Computed values

| compound | symmetry | theory | E_f [eV atom⁻¹] |
|---|---|---|---|
| PtPd3Nb2Ti6 | #107 | PET-OMAD-S (machine-learned potential) | -0.47 |
| Ru2PtAl3 | P4/mmm | PET-OMat-S (machine-learned potential) | -0.82 |
| Ru3AlTa | #63 | OFR2 | -0.39 |
| MoTi3C3N | #160 | DFT-PBEsol | -0.99 |